Si in Fd-3m, Sn substituting for Si at the 90° Shockley partial, Burgers vector 1/6⟨112⟩, line along ⟨110⟩, glide plane (111), core structure: glide set, with the single-period reconstruction, one defect per 15.4 Å of line by r2SCAN => nearest-neighbor distance of Sn in bulk, q = 0 2.53 Å, Löwdin charge of Sn in the bulk, charge state 0 0.17 e, relaxation volume Ω_rel in the bulk for charge state 0 11.8 Å^3